{"compound": "La₃B₂N₄", "space_group": "Immm", "system": "(100) surface plane, 7.2 Å film", "method": "N12", "work function [eV]": 2.54}
{"compound": "PtCuSb", "space_group": "F-43m", "system": "(110) surface plane, 6.4 Å film", "method": "HSEsol", "remark": "doubtful", "work function [eV]": 4.86}
{"compound": "TiWNb₂O₈", "space_group": "Cmmm", "system": "(010) surface plane, 10.3 Å film", "method": "r²SCAN", "work function [eV]": 4.05}
{"compound": "ZrSb", "space_group": "Cmcm", "system": "(010) surface plane, 5.2 Å film", "method": "GGA-PBEsol", "work function [eV]": 4.48}
{"compound": "CuWTi₂", "space_group": "P4/mmm", "system": "(110) surface plane, 4.5 Å film", "method": "r²SCAN", "work function [eV]": 4.21}
{"compound": "Al₃CuAg", "space_group": "I4mm", "system": "(110) surface plane, 4.0 Å film", "method": "r²SCAN", "work function [eV]": 4.34}
{"compound": "RhLa₂", "space_group": "R-3m", "system": "(11-20) surface plane, 4.2 Å film", "method": "r²SCAN", "work function [eV]": 2.79}
{"compound": "AuTa", "system": "(101) slab, about 8 Å thick ({221} on the underlying cubic axes), with Hg for the outermost Au", "method": "r²SCAN", "work function [eV]": 4.32}
{"compound": "Sn₅S₆Se₄", "system": "arsenic substituting for sulfur (AsS) (site 2 of 3) in a sheet, 1 in 12", "method": "r2SCAN+rVV10", "work function [eV]": 6.36}
{"compound": "VNbHf₂N₄", "space_group": "Cm", "system": "(010) surface plane, 4.7 Å film", "method": "r2SCAN+rVV10", "work function [eV]": 3.65}
{"compound": "ScNbB3", "space_group": "Cmcm", "system": "(001) surface, 9.3 Å film", "method": "HSE", "work function [eV]": 3.84}
{"compound": "Pd₃V", "system": "(111) slab, about 11 Å thick, with Ni for the outermost Pd", "method": "GGA-PBEsol", "work function [eV]": 4.73}
{"compound": "TiVO4", "space_group": "Pmma", "system": "(110) surface, 4.0 Å film", "method": "GGA-PBEsol", "work function [eV]": 4.13}
{"compound": "Cu2SnP2", "space_group": "P-3m1", "system": "(11-20) surface, 3.8 Å film", "method": "optPBE-vdW", "work function [eV]": 4.49}
{"compound": "RuCu2Al6", "space_group": "P-3m1", "system": "(0001) surface, 10.2 Å film", "method": "r²SCAN", "work function [eV]": 4.05}
{"compound": "SnPt₂", "space_group": "I4/mmm", "system": "(100) surface plane, 5.9 Å film", "method": "r²SCAN", "work function [eV]": 4.93}